Within r2SCAN+D4, a neutral Cd vacancy (site 3 of 3) in MgCd3Zn2O6 (Pm) (24-atom cell, from the pure elements) is found to have a formation energy E$_f$ of 5.50 eV.
A neutral vacancy on the Sn sublattice (VSn) (site 5 of 5) in monoclinic ordered Sn$_{0.3125}$Ge$_{0.5625}$Si$_{0.125}$ (#8) (48-atom supercell) was studied in DFT (r2SCAN), where its electronic DOS in a window of about ±0.4 eV centered on the Fermi energy equals 0.164 states/eV per atom.
Sn on the Bi site (SnBi) in tetragonal Ga$_2$SbBi (#115) (site fraction 1/8) was studied in DFT-LDA (remark: doubtful: it includes the strain energy of another functional's geometry), where its substitutional energy equals 0.02 eV.
Within hybrid DFT (HSE06), a neutral vacancy on the Zn sublattice (VZn) in trigonal scandium zinc oxide Sc$_2$Zn$_2$O$_5$ (#164) (36-atom supercell) is found to have a calculated widest DOS gap near the Fermi level E$_F$ of 3.675 eV, a net spin magnetization integrated over the cell of 2 μB and a largest local magnetic moment (spin contribution) of 0.339 μB.